Calculated properties

amorphous InGaZnO4 (cooled at 270 K/ps), O atom (bonded to 1 In and 2 Ga; 2.62 Å from the defect) at interstitial H (charge -1; as H on metal; nearest metals Ga at 1.6 Å, Zn at 2.5 Å, Zn at 2.8 Å, Ga at 3.1 Å and Ga at 3.2 Å) / DFT (r2SCAN) (remark: not checked against measurements; a learned potential made the glass; usually not the lowest form at this charge; without the cell's charged background, about 0.2 eV higher per unit of positive charge; with the core hole its sign may differ) / O 1s BE shift (initial state only) vs. mean O BE of the defect-free film: -0.25 eV / change in the atom's initial-state O 1s binding energy on introducing the defect: -0.23 eV